PBEsol (partly with r²SCAN force constants) + T-matrix and Boltzmann transport predicts that a Mn_Zn center in zinc indium gallium oxide ZnInGaO4 in #160 (ordered model, charge +1, 4 unpaired electrons, no free-carrier scattering, 1e20 defects/cm³) (remark: the same calculation in r2SCAN missed its lab check on dopants that give free carriers; the defect's scattering is probably a little low; leaves out scattering by the defect's spin or reorientation; the real, disordered material conducts heat much less well) has an average phonon-defect scattering rate at 0.5 THz of 0.013 ns⁻¹, an average phonon-defect scattering rate at 1 THz of 0.23 ns⁻¹, an average phonon-defect scattering rate at 1.5 THz of 1.4 ns⁻¹, an average phonon-defect scattering rate at 2 THz of 5.0 ns⁻¹, an average phonon-defect scattering rate at 3 THz of 54 ns⁻¹ and an average phonon-defect scattering rate at 4 THz of 35 ns⁻¹.